Simulation summary

When the (331) surface of ScNi2Ga (Fm-3m) (no spin) is calculated with r²SCAN, the γ_surf is 1.68 J/m^2.

We ran r2SCAN+rVV10 on γ′-Ni3Al (Pm-3m) and found that its bulk elastic modulus is 208 GPa. In the lab, it shows a bulk modulus of 174.3 GPa (γ').

We ran r²SCAN on Sc35CuSb18P18 (P3m1) and found that its E_form is -1.33 eV per atom.

We ran r2SCAN, harmonic on orthorhombic AlYC (Cmcm) and found that its lowest Γ-point optical phonon frequency (r2SCAN, negative if imaginary) is 100 cm⁻¹, its highest Γ-point phonon frequency without LO-TO splitting (r2SCAN) is 779 cm⁻¹, its r2SCAN frequency of the softest cell-doubling mode (imaginary shown as negative) is -65 cm⁻¹, its phonon ω_min (r2SCAN, negative if imaginary, else 0) is -65 cm⁻¹ and its maximum phonon energy ħω_max (r²SCAN) is 779 cm⁻¹.